First-principles data

Al3Zr5Sc in P63/mcm, hexagonal / r2SCAN / bulk resistivity times mean free path along the axis where the product is largest 27.2 ×10⁻¹⁶ Ω m² / transport spin polarization -4 %
AlZn6CuSr2 in R-3m, rhombohedral / r2SCAN / bulk resistivity times mean free path along the axis where the product is largest 22.7 ×10⁻¹⁶ Ω m²
Rb2KCdF6 in P21/c / r2SCAN / bulk resistivity times mean free path along the axis where the product is largest 56.8 ×10⁻¹⁶ Ω m² / transport spin polarization -100 %
Pt3Si in P21/m, monoclinic / r2SCAN / bulk resistivity times mean free path along the axis where the product is largest 20.1 ×10⁻¹⁶ Ω m²
SnAg2Rb3Cl9 in P-3m1, trigonal / r2SCAN+rVV10 / bulk resistivity times mean free path along the axis where the product is largest 725 ×10⁻¹⁶ Ω m²
Ga5Rh2Y in Immm, orthorhombic / r2SCAN / bulk resistivity times mean free path along the axis where the product is largest 19.4 ×10⁻¹⁶ Ω m²
AlPt3Pd12 in P4/mmm, tetragonal / r2SCAN / bulk resistivity times mean free path along the axis where the product is largest 14.6 ×10⁻¹⁶ Ω m² / transport spin polarization 14 %
Au2PdSr5 in I4/mcm, tetragonal / r2SCAN / bulk resistivity times mean free path along the axis where the product is largest 38.7 ×10⁻¹⁶ Ω m²
Ga2Zn2Au3 in C2/m, monoclinic / r2SCAN / bulk resistivity times mean free path along the axis where the product is largest 12.7 ×10⁻¹⁶ Ω m²
Al4Au4Mg3 in Immm, orthorhombic / r2SCAN / bulk resistivity times mean free path along the axis where the product is largest 15.6 ×10⁻¹⁶ Ω m²
Zn4Au2Hf3 in C2/m, monoclinic / r2SCAN / bulk resistivity times mean free path along the axis where the product is largest 20.6 ×10⁻¹⁶ Ω m²
IrAgBr6 in C2/m, monoclinic / r2SCAN+rVV10 / bulk resistivity times mean free path along the axis where the product is largest 265 ×10⁻¹⁶ Ω m²
Pt2Rh5Mo2 in C2/m, monoclinic / r2SCAN / bulk resistivity times mean free path along the axis where the product is largest 15.6 ×10⁻¹⁶ Ω m²
Al2TaHf3C2 in P3m1, trigonal / r2SCAN / bulk resistivity times mean free path along the axis where the product is largest 25.3 ×10⁻¹⁶ Ω m²
Au8Cu2Hf in C2/m, monoclinic / r2SCAN / bulk resistivity times mean free path along the axis where the product is largest 24.9 ×10⁻¹⁶ Ω m²
Co3Ga in Pmmn / r2SCAN / bulk resistivity times mean free path along the axis where the product is largest 12.8 ×10⁻¹⁶ Ω m² / transport spin polarization 76 %
Sc2RhGa3 in P63/mmc / r2SCAN / bulk resistivity times mean free path along the axis where the product is largest 63.9 ×10⁻¹⁶ Ω m² / transport spin polarization 1 %
CaLa2Au in P4mm / r2SCAN / bulk resistivity times mean free path along the axis where the product is largest 34.7 ×10⁻¹⁶ Ω m²
Mg2Zn2In in P4/mbm / r2SCAN / bulk resistivity times mean free path along the axis where the product is largest 13.5 ×10⁻¹⁶ Ω m²
SnIn2Pt2IrY3 in Amm2, orthorhombic / r2SCAN / bulk resistivity times mean free path along the axis where the product is largest 24.0 ×10⁻¹⁶ Ω m²
ZnIr2Ca8 in Cm, monoclinic / r2SCAN / bulk resistivity times mean free path along the axis where the product is largest 38.2 ×10⁻¹⁶ Ω m²
GaNiHo in Pnma, orthorhombic / r2SCAN / bulk resistivity times mean free path along the axis where the product is largest 24.5 ×10⁻¹⁶ Ω m²
CuNiCoSe4 in Imma / r2SCAN / bulk resistivity times mean free path along the axis where the product is largest 33.4 ×10⁻¹⁶ Ω m² / transport spin polarization 45 %
Sn4Zn3ScSr2 in P-4m2, tetragonal / r2SCAN / bulk resistivity times mean free path along the axis where the product is largest 100 ×10⁻¹⁶ Ω m²
W2CeSi2C in P4/mmm, tetragonal / r2SCAN / bulk resistivity times mean free path along the axis where the product is largest 27.2 ×10⁻¹⁶ Ω m²
SnCoY in Pnma, orthorhombic / r2SCAN / bulk resistivity times mean free path along the axis where the product is largest 51.9 ×10⁻¹⁶ Ω m²
BaSr3Zn4 in P4/mmm / r2SCAN / bulk resistivity times mean free path along the axis where the product is largest 18.0 ×10⁻¹⁶ Ω m²
Fe3Zn10 in Fmm2 / r2SCAN / bulk resistivity times mean free path along the axis where the product is largest 25.3 ×10⁻¹⁶ Ω m² / transport spin polarization 86 %
La3B2N4 in Immm / r2SCAN / bulk resistivity times mean free path along the axis where the product is largest 76.9 ×10⁻¹⁶ Ω m²
Mg3Hg in R32 / r2SCAN / bulk resistivity times mean free path along the axis where the product is largest 18.9 ×10⁻¹⁶ Ω m²
Mg2Pd2In in Immm / r2SCAN / bulk resistivity times mean free path along the axis where the product is largest 18.7 ×10⁻¹⁶ Ω m²
SnZn3Pd4Ba2 in P-4m2, tetragonal / r2SCAN / bulk resistivity times mean free path along the axis where the product is largest 44.2 ×10⁻¹⁶ Ω m²